At the DFT-r2SCAN level, interstitial O near SiO2 on Si-strained Si0.5Ge0.5(001) (3.7 Å into the amorphous SiO2 from interface 2, bonded to 1 O + 1 Si at charge 0, bonded to 2 Si at charge -2, Fermi level at the VBM of Si0.5Ge0.5, against O2 molecules) (remark: one site in one model; not checked against measurements) shows a formation energy (charge 0) of 1.45 eV.

At the ωB97M-V without VV10//ωB97X-D3(BJ) level, gaseous Nb(iPr)F4 (name: tetrafluoro(isopropyl)niobium) shows a dipole moment of 2.50 D.

According to transition-state theory on PBEsol, Zn/Rh(100), single adatom at a close-packed step (remark: the same calculation in r2SCAN+rVV10 missed its lab check on barriers) has a rate per path of descending the step by a hop (25 °C) of 0.0079 s⁻¹, a rate per path of descending the step by a hop (100 °C) of 7.4 s⁻¹, a rate per path of descending the step by a hop (250 °C) of 18000 s⁻¹ and a rate per path of descending the step by a hop (400 °C) of 1.3e+06 s⁻¹.

According to ωB97M-V/SMD//B3LYP-D4, the aqueous oxidation of the Si-Si bond of SiF2-Si on an edge of a ten-atom cage cut from silicon and capped with H, as on a (100) face (a cluster model of silicon) by H2O2 with HCl (3 further explicit waters, etchant at 1 mol/L, its parts already together, multistep oxidation) (remark: this method missed its lab check) has an electronic energy of the reactant complex relative to the separated reactants of -20.7 kJ/mol, an electronic energy of the first transition state relative to the separated reactants (Si-O forms and H transfer) of -8.5 kJ/mol, an electronic energy of the intermediate relative to the separated reactants (adduct) of -10.8 kJ/mol, an electronic energy of the second transition state relative to the separated reactants (2 Si-O bonds form, Si-Si breaks, O-O breaks and H transfer) of 12.3 kJ/mol and an electronic energy of the product complex relative to the separated reactants of -557.6 kJ/mol.

At the HSE06 on r2SCAN geometries level, an O atom (bonded to 3 Ga; 2.80 Å from the defect) at an O vacancy (charge 0; the missing O was bonded to 3 Ga and 1 Zn; nearest metals Ga at 1.6 Å, Ga at 1.8 Å, Ga at 2.1 Å, Zn at 2.7 Å and Ga at 3.5 Å) in amorphous Ga-Zn-O with Ga:Zn = 5:1 (remark: such values missed their lab check; a learned potential made the glass) shows a quadrupole coupling C_Q of ¹⁷O of 5.74 MHz.

At the r2SCAN ΔSCF level, a V_O-N_O pair in zircon (ZrSiO4) (charge -1, atom: N with 1 Si at 1.67 Å and 2 Zr at 2.04 to 2.12 Å, part of the defect) (remark: such values missed their lab check) shows a core-level N 1s binding-energy shift (relative to N on O's site at charge -1) of 0.22 eV, an initial-state part of the N 1s shift (relative to N on O's site at charge -1) of 0.29 eV and a final-state (screening) part of the N 1s shift (relative to N on O's site at charge -1) of -0.07 eV.

According to RPBE//rev-vdW-DF2, the reaction 6 [AlH(CH3)2]2(g) + 1/2 [ScBr3]2(g) → Al3Sc(s) + 6 Al(CH3)3(g) + 3 Al(CH3)2Br(g) + 6 H2(g) (remark: this method missed its lab check, putting depositions too far uphill) has an electronic reaction energy of 3.18 eV, a reaction free energy with each gas at 1 bar (200 °C) of -3.00 eV, a reaction free energy with each gas at 1 bar (300 °C) of -4.18 eV and a reaction free energy with each gas at 1 bar (400 °C) of -5.36 eV.

According to RPBE//rev-vdW-DF2, the Zr(CH3)Br3* + H* → ZrBr3* + CH4* step on Al-terminated ZrAl3(110) with the D0₂₃ structure has an activation barrier from the separately adsorbed reactants of 0.83 eV.

At the rev-vdW-DF2 level, atomic H adsorbed on Si-terminated MnP-type RhSi(011) (axes b < a < c) precovered with 15.2 H per nm² (1.58 nm² surface supercell) shows a net Bader charge on the adsorbate of -0.08 e, a work function change on adsorption of -0.05 eV and a highest harmonic wavenumber of the adsorbate of 1946 cm-1.

At the r2SCAN+rVV10 level, the band of the C-C stretch of CH2 bonded to C and Si (mixed with the C-C stretch of CH3 bonded to C; rock of CH3 bonded to C; one mode per cell) at the reacting site after the step O-H* + Si(nPr)(OMe)3 → O-Si(nPr)(OMe)2* + MeOH on amorphous SiO2 with 4.1 OH per nm² (1.5 nm² cell) (remark: one small patch, and a learned potential made the glass; the product may have lower forms) shows a mean length of the stretching bonds of 1.536 Å, a Cartesian force constant between the bond's two atoms (along the bond) of 16.5 eV/Å² and a share of the named motion in the band of 35 %.

According to HSE06 on r2SCAN geometries, an O atom (bonded to 1 In and 2 Ga at 1.84 to 2.07 Å) in amorphous In-Ga-Zn oxide (In:Ga:Zn = 2:3:1) (defect-free, quenched sample 6) (remark: such values missed their lab check; a learned potential made the glass) has a quadrupole coupling C_Q of ¹⁷O of 5.57 MHz.

According to HSE06 on r2SCAN+rVV10 geometries, a free-standing (001) film of 6 cation layers cut from polar orthorhombic (Pca21) Hf0.5Zr0.5O2 (polar axis c, Hf and Zr in alternate planes, with 1 × (O²⁻ added on the positive face and O²⁻ taken off on the negative face) per 26 Å² cell, faces named by its polarization as cut) (remark: not checked against measurements; the film left that phase as it relaxed, and what it became depends on the search; rough, as the bare film leaves this phase) has an energy change from the bare film (per pair of charges put on the faces, negative if favorable) of 0.000 eV.

At the r2SCAN+rVV10//rev-vdW-DF2 level, the reaction Mo(C6H6)* → Mo(cyclo[CCHCHCHCHCH])* + H* on Mo(321) (remark: the same calculation in rev-vdW-DF2 missed its lab check; an adsorbate's ring lies on the surface, and has nearly left its metal; the barrier may be too low, as DFT didn't follow the whole path) shows an activation barrier from the adsorbed reactant of 0.82 eV.

At the HSE06+D3(BJ) level, an O vacancy near the interface of amorphous Al2O3 on single-layer MoS2 (3.7 Å from interface 1 in a-Al2O3, coordinated by 3 Al) (remark: one site in one model; one charge is only metastable; not converged with the cell's size; this method missed its lab check; includes rebonding) shows a vertical level above valence band of monolayer MoS2 (charge 0 to +1) of 0.51 eV, a relaxation energy after the vertical transition (charge 0 to +1) of 1.99 eV and a mass-weighted displacement ΔQ between the charge states (+1/0) of 8.8 amu^½ Å.

At the CCSD(T)//PBE0-D3(BJ) level, the gas-phase reaction RuI3 + SiH4 → RuHI2 + SiH3I (remark: not checked against measurements; the program warned about an electronic state) shows a reaction enthalpy at 298 K of 2.8 kJ/mol.

At the r2SCAN on HSE06 geometries level, O on N's site next to O on N's site in h-BN [P63/mmc] (at the measured lattice, charge -1, spin 1/2, about C1 symmetry, nucleus: B with 3 N at 1.44 to 1.48 Å, 3.47 Å from the atom with the most spin) shows a quadrupole coupling eQVzz/h of ¹¹B of 3.44 MHz and a net spin on the atom (in its Voronoi cell) of 0.033 electrons.